Simulation summary

1. Ti4TaRu5 (space group P4/mmm): MACE-MPA-0 (machine-learned potential) G_H 83.51 GPa, modulus of elasticity (Hill average) 223.4 GPa, elastic stiffness constant C11 369.6 GPa, elastic stiffness constant C12 143.3 GPa, elastic stiffness constant C13 175.2 GPa, elastic stiffness constant C33 337.1 GPa